| Crystal | Space group | System | Functional | Result |
|---|---|---|---|---|
| Bi4O4S3 | Amm2 | - | DFT-HSE06 | calculated least direct gap 2.38 eV |
| Ni6CuZn3 | P21/m | - | DFT-r2SCAN | density 9.05 g/cm³; energy above competing phases 42 meV/atom; cohesive energy 3.73 eV/atom; states at Fermi level 0.63 per eV per atom |
| ThW2Si2C | P4/mmm | (001) surface plane | the study of adsorption in HSE06 (starting from r2SCAN's structures) | adsorption energy of O by HSE06 -1.99 eV |
| Ta5N6 | P63/mcm | - | DFT-r2SCAN | density 13.06 g/cm³; energy above competing phases 220 meV/atom; cohesive energy 7.34 eV/atom; states at Fermi level 0.49 per eV per atom |